DFT (r2SCAN) run on La2IrAu (space group R-3m) finished: La-5d N(EF) per eV per La atom = 0.45, La-4f N(EF) per eV per La atom = 0.051, Ir-5d N(EF) per eV per Ir atom = 0.078, Au-5d N(EF) per eV per Au atom = 0.025
DFT (r2SCAN) run on Ba2Pd2Si (space group Fdd2, #43) finished: Ba-5d N(EF) per eV per Ba atom = 0.14, Pd-4d N(EF) per eV per Pd atom = 0.030, Si-3p N(EF) per eV per Si atom = 0.070
DFT (r2SCAN) run on Mg3HfZr12 (space group P4/mmm, #123) finished: Hf-5d N(EF) per eV per Hf atom = 0.59, Zr-4d N(EF) per eV per Zr atom = 1.09
DFT (r2SCAN) run on TiV2S4 (space group C2/m, #12) finished: Ti-3d N(EF) per eV per Ti atom = 0.20, V-3d N(EF) per eV per V atom = 0.51, S-3p N(EF) per eV per S atom = 0.041